Calculated properties

Task: estimate the r2SCAN on HSE06 geometries result for an O dopant on a N site in c-BN (charge 0, spin 1/2, about Td symmetry, nucleus: B with 4 N at 1.56 to 1.58 Å, 2.49 Å from the atom with the most spin, mean of 12 alike) (remark: this charge is never the stable one; may not be the lowest state of this charge; not fully relaxed; the cell is far too small for this state).
Answer: boron-11 quadrupole coupling constant (QCC) 0.28 MHz and spin density integrated over the atom's Voronoi cell 0.008 electrons